DFT-PBEsol predicts that AsInS2 (R3m) has a ΔEf of -0.18 eV per atom.

DFT (LDA) predicts that Cd2InVAs4 (I-4) (remark: doubtful: it includes the strain energy of another functional's geometry) has a ΔEf of 0.04 eV per atom.

hybrid DFT (HSE06) predicts that NiPdCo4 (Cm) (remark: doubtful: it includes the strain energy of another functional's geometry) has a ΔEf of -0.09 eV per atom.

DFT (LDA) gives Co6ZrGe4Si2 (P-6m2) (remark: doubtful: it includes the strain energy of another functional's geometry) a ΔEf of -0.54 eV per atom.